First-principles data

Task: estimate the r²SCAN result for a (10-10)-oriented trigonal AlLa2Pd6 surface in #164 (t_film = 19.8 Å).
Answer: theoretical electronic band gap 0.00 eV

Task: estimate the GGA-PBEsol result for the neutral W self-interstitial in trigonal CHfW in #157 (27-atom cell, chemical potentials of the pure elements).
Answer: formation energy 6.82 eV

Q: What does GGA-PBEsol give for a Nb-for-U substitution in orthorhombic GaPd2U in #62 (25% Nb-doped)?
A: The a-axis lattice constant is 7.637 angstrom, the unit-cell parameter b is 6.748 angstrom, the length of lattice vector c is 5.378 angstrom, the average distance from the dopant site to its 15 nearest neighbors is 3.142 angstrom and the relative variation of the volume per atom is -3.193 %.

Task: estimate the PET-OMAD-S (machine-learned potential) result for rhombohedral Ge4SSe4Sn in #160.
Answer: C44 39.07 GPa, Poisson's ratio (Voigt–Reuss–Hill average) 0.256, longitudinal wave velocity of the polycrystalline aggregate 3.742 km s⁻¹, isotropic aggregate V_S 2.143 km s⁻¹ and Debye temperature Θ_D from the average sound velocity 251.8 K

Task: estimate the GGA-PBEsol result for a Ge-for-Al substitution in tetragonal AlPtRh2 in #119 (1-in-8 replacement).
Answer: density of states within about 0.4 eV of the Fermi energy 1.002 states/eV per atom

Task: estimate the AM05 result for monoclinic Cd4Cs2KP4Rb in #12 (remark: doubtful: it includes the strain energy of another functional's geometry).
Answer: formation energy per atom -0.36 eV atom⁻¹

Q: What does r²SCAN give for the (110) surface of RuB in I41md (6.0 Å film)?
A: The density of states within about 0.2 eV of the Fermi energy is 0.634 states/eV per atom.

Q: What does GGA-PBEsol give for a neutral Al vacancy (site 4 of 4) in trigonal ordered AlAs0.25Sb0.75 in #156 (72-atom cell, chemical potentials of the pure elements) (remark: doubtful)?
A: The formation energy is 1.95 eV.

Task: estimate the GGA-PBEsol result for the (110) surface of fergusonite LuNbO4 in C2/c (9.3 Å film).
Answer: electron affinity 2.26 eV

Task: estimate the PET-OMat-S+D3(BJ) (machine-learned potential) result for a neutral Te vacancy (next to 2 Cd and 2 Zn) in triclinic Cd3S3TeZn in #1 (32-atom cell, chemical potentials of the pure elements).
Answer: formation energy 2.44 eV

Q: What does HISS give for a Gd-for-In substitution in fluorite-type AuIn2 (1-in-16 replacement)?
A: The spin polarization near the Fermi level is 1.14 %, the total magnetization of the cell is 7.45 μ_B and the largest on-site spin moment is 7.154 μ_B.

Task: estimate the GGA-PBEsol result for a (1 0 0)-oriented orthorhombic Cu2Se3Si surface in #36 (t_film = 17.2 Å).
Answer: γ_surf 0.23 J m-2

Task: estimate the r²SCAN result for Ac2ZnMnO6 in C2/m.
Answer: largest on-site spin moment 2.631 μ_B

Q: What does GGA-PBEsol give for hexagonal AgBa2Ga6Hg3 in #187?
A: The atomic volume is 22.7 Å³ per atom.

Q: What does GGA-PBEsol give for an Al-for-Zn substitution in tetragonal PPd8Zn2 in #123 (1-in-8 replacement)?
A: The substitutional energy is -1.36 eV.

Task: estimate the r²SCAN result for tetragonal Rh2RuTa in #123.
Answer: a-axis lattice constant 3.847 angstrom and length of lattice vector c 3.902 angstrom

Q: What does r²SCAN give for monoclinic As4Ga2In3Sb in #8?
A: The theoretical E_g^dir is 0.192 eV.

Q: What does r2SCAN-L give for a (1 0 0)-oriented orthorhombic FeNiTi4 surface in #65 (t_film = 8.4 Å)?
A: The density of states within about 0.2 eV of the Fermi energy is 1.028 states/eV per atom.

Q: What does r²SCAN give for a (1 1 0)-oriented half-Heusler RuSbV surface (t_film = 8.4 Å)?
A: The γ_surf is 1.79 J m-2.

Task: estimate the optB88-vdW result for monoclinic Br4Cl2ReTl2 in #12 (remark: not the ground state).
Answer: CBM effective mass 1.09 m0

Q: What does DFT-LDA give for a (0 1 0)-oriented monoclinic As4Ga2In3P surface in #8 (t_film = 8.3 Å)?
A: The electron affinity is 4.06 eV.

Q: What does CAM-B3LYP give for monoclinic Al8As8GaInSb2 in #6?
A: The theoretical electronic band gap is 3.84 eV.

Q: What does GGA-PBEsol give for a (001)-oriented film of HfIn2O5 (film thickness ~11 Å, plane indexed on the ordered lattice, Ga replacing the outermost In atoms)?
A: The ionization potential is 6.91 eV.

Task: estimate the r2SCAN+D3(BJ) result for an ultrathin sheet of rhombohedral BaBi2O4 in #166 (2 monolayers).
Answer: cleaving energy 0.35 J m-2